Simulation summary

Crystal	Space group	System	Theory	D(E) averaged from about 0.2 eV below to about 0.2 eV above E_F [states/eV per atom]
monoclinic VB3	C2/m	(001)-oriented surface, 16.5 Å film	r2SCAN+rVV10	0.357